| formula | symmetry | case | functional | remark | substitution energy [eV] |
|---|---|---|---|---|---|
| Al8Hf3Sc | Cm | Ga at the Al position (site 2 of 4), 1/24 substitution | optB88-vdW | doubtful: it includes the strain energy of another functional's geometry | 0.17 |
| A15 Mo3Ge | - | Rh at the Mo position, 1/24 substitution | PET-OMat-S (machine-learned potential) | - | 0.57 |